We ran HSE06 ΔSCF on r2SCAN+rVV10 geometries on a C atom (in C5HF6O2; bonded to O and 2 C; one of 2 alike) of reacted hexafluoroacetylacetone (enol) (split into C5HF6O2 (on Hf) and H (on O)) on hydroxylated monoclinic HfO₂(001) surface (7.6 bridging OH/nm²) (at a coverage of 0.95/nm²) (remark: not checked against measurements; other products may be lower; less sure, as electrons probably drifted into a level that the hole pulls down) and found that its core-level C 1s binding-energy shift (relative to C bonded to O and 2 C in gaseous Hhfac, a mean over 2 such atoms) is -1.78 eV.

When a C atom (in C4H13N2O3Si; bonded to 2 H, N and O) of the adsorbed product of the step O-SiH(NMe2)2* + O3 → O-SiH(NMe2)(NMeCH2-OOOH)* (earlier: SiH(NMe2)3 binds at O-H and loses NMe2 as HNMe2) on hydroxylated α-cristobalite SiO₂(101) (single silanols, 4.9 OH/nm²) (at a coverage of 0.61/nm²) is calculated with r2SCAN ΔSCF on r2SCAN+rVV10 geometries (remark: not checked against measurements; the product may have lower forms), the chemical shift ΔE_b of the C 1s core level relative to C with 3 H and one N as bonded neighbours in an isolated HSi(NMe2)3 molecule is 1.82 eV, the initial-state shift ΔE_init(C 1s) relative to C bonded to 3 H and N in a free SiH(NMe2)3 molecule is 2.52 eV and the final-state (screening) part of the C 1s shift relative to C bonded to 3 H and N in gaseous SiH(NMe2)3 is -0.70 eV.